Simulation summary

In3GaAsSb3 (space group R3m), (11-20) surface, 4.5 Å film / r2SCAN+D3(BJ) / ionization potential 5.1 eV
RbMnO<sub>2</sub> (space group P-1, #2), N<sub>O</sub> (site 4 of 6), 1 in 12 / HLE16 (remark: not the ground state; doubtful) / net spin moment of the cell 23 μB / largest spin moment on one atom 4.083 μB
Co3NiCu4 (space group P3m1) / PET-OMat-S (machine-learned potential) / elastic constant C44 52.59 GPa / Poisson's ratio (Hill average) 0.324
TiSe2 (space group R-3m), sheet, 2 layers / optB88-vdW (remark: doubtful) / work function 5.6 eV